DFT results

Within HSE06 ΔSCF on r²SCAN+rVV10 geometries, a surface Zn atom (bonded to 3 O, and to N of the adsorbate; 0.1 Å above the adsorbate-free surface's top heavy atom; one of 2 alike) beside the adsorbed product of the step Zr(NMe2)4 → Zr(NMe2)3* + NMe2* on bare wurtzite ZnO(10-10) (coverage 0.75 per nm²) (remark: its lab check passed, but had no case like this; the product may have lower forms) is found to have a Zn 2p3/2 chemical shift referenced to the substrate's own Zn 2p3/2 line of -0.03 eV.

Si on Al's site next to a vacancy of Al in wurtzite AlN (space group P63mc) (charge -1, spin 1/2, about C1 symmetry, nucleus: N with 4 Al at 1.89 to 1.90 Å, 2.9 Å from the atom with the most spin) was studied in r²SCAN on HSE06 geometries (remark: in a test radical the isotropic part was over 25% off the all-electron value), where its ¹⁴N isotropic hyperfine coupling constant equals 4.83 MHz and its nitrogen-14 anisotropic hyperfine parameter (A∥ − a)/2 equals 2.05 MHz.